Simulation summary

Ga4NP2As in #25
functional: DFT-LDA
enthalpy of formation: -0.3 eV atom⁻¹

KClF in #139
functional: r2SCAN meta-GGA
enthalpy of formation: -2.0 eV atom⁻¹

Y3CdC in #221
functional: AM05
enthalpy of formation: -0.3 eV atom⁻¹

ZnCaK2F6 in #225
functional: PET-MAD-S 1.6 (machine-learned potential)
enthalpy of formation: -3.3 eV atom⁻¹